{"formula": "ordered Hg0.25Zn0.75S", "sg": "I-42m", "xc": "hybrid DFT (HSE06)", "theoretical smallest direct gap [eV]": 2.42}